Calculated properties

DD-PBE0 on HSE06 geometries run on bixbyite In2O3 (Ia-3), Ni on In's site, charge 0, spin 1/2, on the In site with 6 O at a mean 2.18 Å, about Ci symmetry, nucleus: In with 6 O at 2.13 to 2.24 Å, 3.27 Å from the atom with the most spin, mean of 2 alike (remark: the isotropic part lacks core polarization) finished: isotropic ¹¹⁵In hyperfine coupling a = 9.33 MHz, axial ¹¹⁵In hyperfine coupling b (A∥ = a + 2b) = 0.47 MHz